First-principles data

Task: estimate the DFT-r2SCAN result for Zr$_3$ON [R$\bar{3}$, No. 148].
Answer: bulk modulus B$_0$ 194 GPa

Q: What does r2SCAN+rVV10 give for C$_{13}$H$_{16}$O$_2$ [P2$_1$, No. 4]?
A: The energy above the convex hull is 154 meV atom⁻¹, the cohesive energy is 4.80 eV per atom and the mass per unit volume is 1.34 g/cm^3.

Task: estimate the DFT-r2SCAN result for CaCu$_4$Si$_2$ [Cmmm, No. 65].
Answer: mean Ca Bader volume 12.8 Å3, mean Cu Bader volume 13.8 Å3 and mean Si Bader volume 17.8 Å3

Q: What does DFT-r2SCAN give for BaMgPt$_2$Si$_2$ [P$\bar{3}$m1, No. 164]?
A: The lightness in the CIE L*a*b* color space is 76, the CIE a* is 5, the b* coordinate in CIELAB colour space is 15 and the colour coordinate C* (CIELAB) is 16.

Q: What does DFT-HSE06 give for CaGeBr4 [C2/m]?
A: The calculated lowest direct bandgap is 3.58 eV and the calculated band-gap energy (incl. SOC) is 3.35 eV.

Q: What does r2SCAN shifted to the HSE06 gap give for Ba2Sc2O5 [Pbam]?
A: The index of refraction along a at a wavelength of 589 nm is 2.00, the n (E ∥ b, λ = 589 nm) is 2.02 and the c-axis refractive index at 589 nm is 2.01.

Q: What does DFT-r2SCAN give for Ti$_4$CuGaN$_2$ [P$\bar{6}$m2, No. 187]?
A: The unscreened Drude ħω_p is 3.21 eV, the lowest of the three principal unscreened plasma energies is 2.48 eV, the energy of the lowest-lying plasmon is 15.71 eV, the α$_s$ (opaque sample) is 44 %, the daylight transmission at 10 nm thickness is 24 % and the width of the energy range where the principal components of Re ε differ in sign is 0.00 eV.

Task: estimate the DFT-r2SCAN result for Hf2ZrIrCu2Al3 [Amm2].
Answer: optical dielectric constant (real part, 633 nm) 2.8 and imaginary part of the dielectric function at 633 nm 21